polar orthorhombic (Pca21) HfO2 with Si on 3.12% of the cation sites and uncompensated vacancies on 3.12% of the O sites, stress-free, one quasi-random Hf31SiO62 cell, uniform polarization reversal with the polar and spacer layers swapping roles by DFT-r2SCAN (remark: not checked against measurements) → switching barrier E_b 66.1 meV per formula unit, relative energy of the reversed state (initial state = 0, dopants not redistributed) 34.2 meV per formula unit, spontaneous polarisation along c, taken as half the switched charge 47.3 μC/cm2
splitting of chemisorbed SiCl3I into adsorbed SiCl3 and an iodine adatom on Si-terminated Mo3Si(110) by harmonic transition-state theory on rev-vdW-DF2 (remark: this method missed its lab check on barriers; DFT didn't follow the whole path) → log10 of the reverse rate constant in s⁻¹ at 300 °C, per site at unit coverages -1.0, base-10 logarithm of the reactive sticking coefficient at 300 °C -0.1
reaction CH2NCH* → CH2N* + CH* on Mo/Si-terminated tetragonal MoSi2(110) by harmonic transition-state theory on optB88-vdW//rev-vdW-DF2 (remark: the same calculation in rev-vdW-DF2 missed its lab check on barriers) → log10 k_fwd (s⁻¹) at 200 °C 4.5, log10 k_fwd (s⁻¹) at 300 °C 6.1, log10 k_fwd (s⁻¹) at 400 °C 7.2, log10 of the reverse rate constant in s⁻¹ at 300 °C, per site at unit coverages -6.0
H2S adsorbate on a bare hexagonal La2O3(0001) slab, coverage 0.83 per nm², reacted: split into SH (on La) and H (on O), 1 S-H bond opened by RPBE-D3//r2SCAN+rVV10 (remark: not checked against measurements; other products may be lower) → reactive adsorption energy from the gas (negative if exothermic) -1.00 eV
isolated Mg⁰–Pt⁰ atom pair, lowest electronic state found, head-on collision, by centre-of-mass energy by scalar-relativistic ωB97M-V (remark: not checked against measurements) → closest-approach distance at 300 eV 0.783 Å, closest-approach distance at 1000 eV 0.553 Å, closest-approach distance at 3000 eV 0.3825 Å
amorphous In-Zn oxide (In:Zn = 1:2), O atom (bonded to 2 In and 1 Zn at 1.99 to 2.18 Å), defect-free, quenched sample 1 by HSE06 on r2SCAN geometries (remark: such values missed their lab check; a learned potential made the glass) → ¹⁷O quadrupole coupling constant (C_Q) 4.02 MHz
missing O atom with H added, near the boundary of amorphous HfO2 on amorphous InGaZn4O7, 6.7 Å into the amorphous InGaZn4O7 from interface 1 by DFT-HSE06 (remark: one site in one model) → net spin polarization N↑ − N↓ in charge state +1 0.00 μ_B, shortest bond length of the H atom, to Ga, charge state +1 1.587 Å, IAO partial charge on H (charge state +1) -0.21 e
an adlayer of atomic C on Ni/Si-terminated NiSi(010) (axes b < a < c), 1.16 nm² cell by optB88-vdW//rev-vdW-DF2 (remark: not checked against measurements) → average formation energy per adsorbate at a coverage of 0.9 nm⁻², relative to gas-phase CH4 and H2 1.79 eV, average formation energy per adsorbate at a coverage of 3.5 nm⁻², relative to gas-phase CH4 and H2 1.80 eV, average formation energy per adsorbate at a coverage of 5.2 nm⁻², relative to gas-phase CH4 and H2 2.01 eV, average formation energy per adsorbate at a coverage of 6.9 nm⁻², relative to gas-phase CH4 and H2 2.12 eV
low quartz (silica), O_i–O_i complex, charge 0, spin 1, about C1 symmetry, nucleus: O with 2 Si at 1.60 to 1.61 Å, 2.47 Å from the atom with the most spin by PBEsol on HSE06 geometries → isotropic hyperfine interaction with the oxygen-17 nucleus 1.73 MHz, ¹⁷O anisotropic HFCC A_aniso (A∥ = A_iso + 2A_aniso) 0.41 MHz, e²qQ/h for ¹⁷O -6.09 MHz, spin-up minus spin-down electron count in the atom's Voronoi cell 0.004 electrons
paired Sc_Al substituents at the 180° DW on (10-10) in wz-AlN, the zigzag inversion boundary IDB*, charge 0, defect at (0.333, 0.667, 0) and (-0.667, -0.333, 0) of the non-polar parent's cell, one defect per 185 Å² of wall, wall moving held flat by HSE06 on r2SCAN+rVV10 geometries (remark: not checked against measurements) → highest overall energy barrier for domain-wall motion past the defect in the easier direction 6.024 eV, highest overall energy barrier for domain-wall motion past the defect in the harder direction 6.024 eV, total barrier to moving the same area of domain wall with no defect present 5.947 eV
bare W(110), reaction [S]* + HfCpCl3 → Cl* + [S]Hf(C5H5)Cl2* (HfCpCl3 = trichloro(cyclopentadienyl)hafnium) at a full inhibitor layer of butanethiol (bound by BuSH → C4H9* + S* + ½ H2; 2.7 per nm²), 1.48 nm² cell by r2SCAN+rVV10 (remark: an unconfirmed saddle) → reacting Hf···S separation at the transition state 2.80 Å, reacting Hf···Cl separation at the transition state 3.28 Å, reacting Cl···W separation at the transition state 2.50 Å
missing O atom with H added, near the boundary of amorphous Al2O3 on amorphous InGaZn4O7, 2.2 Å into the amorphous InGaZn4O7 from interface 1 by DFT-HSE06 (remark: one site in one model; a lower structure may be missing; the passivant doesn't stay bonded at the defect; includes a wider rearrangement of the stack; its depth differs with its charge; not checked against measurements) → H binding energy with E_F at the valence band edge of a-InGaZn4O7 (free-atom reference, positive = bound) 4.67 eV, binding energy with respect to atomic H (positive = exothermic binding) at E_F = E_V + E_g/2 of amorphous InGaZn4O7 3.43 eV
bare (111)-oriented aluminum surface, Cl atom (bonded to Al of the surface) of reacted SiCl4 (split into Cl3Si (on Al) and Cl (on Al)), coverage 0.91 per nm² by PBEsol ΔSCF on r2SCAN+rVV10 geometries (remark: not checked against measurements; other products may be lower) → Cl 2p3/2 BE shift (after adding the work function of the surface without adsorbates, reference: Cl attached to Si in SiCl4 vapor) -4.45 eV
wurtzite-type AlN with zinc substituted on 12.5% and molybdenum on 4.17% of the cation sites, stress-free, one quasi-random Al40Zn6Mo2N48 cell, single domain by DFT-PBEsol (remark: not checked against measurements; the gap is narrow, which makes responses unsure) → piezoelectric constant e33 1.68 C/m2, piezoelectric constant e31 -0.61 C/m2, piezoelectric constant e15 -0.30 C/m2, effective piezoelectric stress coefficient e31,f of a clamped film -1.22 C/m2
the reaction CH3C(CH)CH2* → CH3C(CH)CH* + H* on Al/Sc-terminated Al3Sc(111) by r2SCAN+rVV10//rev-vdW-DF2 (remark: not checked against measurements) → surface reaction energy ΔE, each adsorbate in its own cell -0.48 eV
a-InGaZnO4, Zn atom (bonded to 4 O; 3.33 Å from the defect) at interstitial H (charge -1; as H on metal; nearest metals Zn at 1.7 Å, Zn at 1.7 Å, In at 2.6 Å, Ga at 3.3 Å and Zn at 3.3 Å) by HSE06 on r2SCAN geometries (remark: such values missed their lab check; a learned potential made the glass; usually not the lowest form at this charge) → electric quadrupole interaction constant C_Q(⁶⁷Zn) 17.8 MHz
gas-phase reaction Hf(N(CH3)2)3Cp + HOSiH2OSiH2OH → Hf(OSiH2OSiH2OH)(N(CH3)2)3 + CpH, second reactant: a molecular model of a pair of neighbouring silanols; surface modeled: silica by transition-state theory with Eckart tunneling on PW6B95-D3(BJ)//ωB97X-D3(BJ) (remark: not checked against measurements; a proton relay through the neighboring OH wasn't searched, and can be far lower; another of the model's groups binds in the highest saddle, which may lie too low) → decadic logarithm of the reaction rate constant in cm³ per molecule per second at 100 °C in the high-pressure limit -19.8, decadic logarithm of the reaction rate constant in cm³ per molecule per second at 200 °C in the high-pressure limit -19.3, decadic logarithm of the reaction rate constant in cm³ per molecule per second at 300 °C in the high-pressure limit -18.9, decadic logarithm of the reaction rate constant in cm³ per molecule per second at 400 °C in the high-pressure limit -18.6
the reaction Ta(N(CH3)2)5(g) + 2/3 Si3H8(g) → TaSi2(s) + 5 CH3NCH2(g) + 31/6 H2(g) by optB88-vdW//rev-vdW-DF2 (remark: this method missed its lab check, putting depositions too far uphill) → electronic energy change of the reaction, ΔE 5.70 eV, reaction free energy at 200 °C with each gas at 1 bar -0.92 eV, reaction free energy at 300 °C with each gas at 1 bar -2.08 eV, reaction free energy at 400 °C with each gas at 1 bar -3.26 eV
copper at the Σ19 (116)[1-10] symmetric tilt boundary of body-centered cubic Mo, one solute atom per 0.61 nm² by RPBE (remark: only its sign in r2SCAN was checked against measurements) → ΔW_sep per solute atom (Rice-Wang), as-cleaved solute site, negative for embrittlement -0.48 eV
carbon-doped oxide (SiCOH) with one CH3 per Si (amorphous Si22C22O33H66 model), reaction Si-CH3 + H2O → Si-OH + CH4 of one molecule with one Si-CH3 bond, at the bond with the lowest transition state found by PBE0-D3(BJ) on r2SCAN+rVV10 geometries (remark: barely checked against measurements; the glass is a bond-switching model; probably about 0.2 eV too low, to judge by coupled cluster on molecules) → transition-state energy above the molecule's lowest state beside the bond 1.97 eV
gaseous WOCl, 10 Pa in 100 Pa of N2 by unimolecular rate theory on ωB97M(2)//PBE0-D3(BJ) (remark: the same calculation in ωB97M-V missed its lab check on main-group rates; spin-orbit coupling is treated only roughly; a ground state's spin is unsure) → log10 of an upper bound on the total one-step unimolecular decomposition rate in s⁻¹ at 100 °C -51.3, log10 of an upper bound on the total one-step unimolecular decomposition rate in s⁻¹ at 200 °C -38.4, log10 of an upper bound on the total one-step unimolecular decomposition rate in s⁻¹ at 300 °C -30.1, log10 of an upper bound on the total one-step unimolecular decomposition rate in s⁻¹ at 400 °C -24.2
gas-phase dissociative ionization e⁻ + IrCp(CO)(py) → IrCp(py) + CO⁺ + 2 e⁻, py: pyridine by PBE0-D3(BJ)//ωB97X-D3(BJ) (remark: not checked against measurements) → thermochemical threshold at 0 K 15.34 eV
C2 on Si-terminated C54-TiSi2(111) by rev-vdW-DF2 (remark: this method missed its lab check) → E_f (vs. CH4(g), H2(g)) 3.54 eV
Mo(110)/m-HfO2(010)/Mo(110) stack with 5.6 extra O atoms per nm², Mo atom (bonded to 2 O at 2.04 to 2.22 Å and 8 Mo at 2.58 to 3.25 Å; in the electrode's outer plane) in a stack by LAK ΔSCF on r2SCAN geometries (remark: atoms' shifts narrowly missed their lab check; one small model of the interface) → Mo 3d5/2 core-electron binding energy (CEBE) from the Fermi level, with one-line calibration to experiment 228.34 eV, ΔE_B(Mo 3d) relative to the mean line inside the electrode 0.15 eV
the gas-phase protolysis SiHCl3 + H2O2 → SiCl3OOH + H2 by CCSD(T)//ωB97X-D3(BJ) → ΔH_r(T = 298 K) -81.9 kJ/mol
freestanding (-101)-oriented monoclinic ZrO2 (P21/c) thin film with a thickness of 8 cation layers, 1×2 cell, bare by r2SCAN+rVV10 (remark: not checked against measurements; the k-mesh can miss a band edge) → VBM depth below the mean vacuum level of the two faces 6.72 eV, electron affinity referenced to the mean vacuum level of the two surfaces 2.38 eV, calculated electronic band gap (counting any surface states) 4.35 eV
4H-SiC (P63mc) with Sb on 2.08% of the C sites (1.0×10²¹ cm⁻³), periodic array of neutral dopants, site beside 4 Si (hexagonal), at the undoped r2SCAN lattice, site symmetry 3m, no spin-orbit coupling by HSE06 on r2SCAN geometries (remark: not checked against measurements; another form is close in energy, and other methods may prefer it) → free electrons per dopant 1
bare Rh(111), O atom (bonded to 3 Rh of the surface) of adsorbed atomic O, coverage 1.01 per nm² by r2SCAN on r2SCAN+rVV10 geometries → atoms-in-molecules (AIM) charge on O in the ground state -0.75 e, QTAIM charge of O in the presence of the core hole, including the hole's charge -0.61 e, extra electrons in the adsorbate's Bader volumes with the core hole relative to the ground state (overestimate of charge transfer) 0.87
bare TiN(100) surface, reaction [C4H10O3P]* + Mo(PhEt)2 → [C4H10O3P]Mo(PhEt)* + PhEt (Mo(PhEt)2 = bis(ethylbenzene)molybdenum) at a full inhibitor layer of butylphosphonic acid (bound by BuPO3H2 → PC4H10O3* + ½ H2; 5.6 per nm²), less one molecule per cell,, 1.78 nm² cell, gas at 10 Pa by transition-state theory on r2SCAN+rVV10 (remark: not checked against measurements; from a constrained structure, not a true saddle; its electronic state is in doubt; with estimated vibrations) → log₁₀ of the Arrhenius prefactor for the surface reaction starting from the adsorbed state, in s⁻¹, at 250 °C 12.8, log10 of the surface reaction rate constant relative to the adsorbed state, k in s⁻¹, T = 250 °C -38.9
amorphous phase of In-Ga-Zn-O with 1:3:6 cation stoichiometry, 7 In atoms, defect-free, quenched sample 1 by DFT-r2SCAN (remark: not checked against measurements; a learned potential made the glass) → initial-state In 1s core-level shift (CLS) from the mean binding energy of all In sites, averaged over the 3 with 5 O nearest neighbours -0.08 eV, initial-state In 1s core-level shift (CLS) from the mean binding energy of all In sites, averaged over the 3 with 6 O nearest neighbours -0.07 eV
gas-phase dissociative electron attachment e⁻ + In(NHMe)3 → In(NHMe)2⁻ + NHMe by ωB97M-V//ωB97X-D3(BJ) (remark: not checked against measurements) → thermochemical threshold at 0 K 0.79 eV
silicon-I, C_i–Ga_Si complex, net spin 0 μB at charge +1 and 1 μB at charge 0, in a metastable form at charge 0 by DD-r2SCAN (remark: it has rearranged away from the named sites; such values missed their lab check) → Franck–Condon shift d_FC in charge state +1, from the geometry of charge state 0 0.46 eV